[PBEsol ΔSCF on r2SCAN+rVV10 geometries] clean Rh(111) surface, Cl atom (bonded to 3 Rh of the surface; one of 2 alike) of reacted MoOCl4 (split into Cl2MoO (on Rh) and 2 × Cl (on Rh)), at a coverage of 1.01/nm² (remark: its lab check passed, but had no case like this; other products may be lower): BE(Cl 2p3/2) relative to the Fermi edge with single-line experimental calibration = 198.71 eV
[PBEsol ΔSCF on r2SCAN+rVV10 geometries] clean m-ZrO2(-111), Cl atom (bonded to 2 Zr of the surface) of reacted SiMeCl3 (split into CH3Cl2Si (on O and Zr) and Cl (on Zr)), at a coverage of 0.75/nm² (remark: its lab check passed, but had no case like this; other products may be lower): BE(Cl 2p3/2) relative to E_vac of the surface prior to adsorption (single-line experimental calibration) = 203.41 eV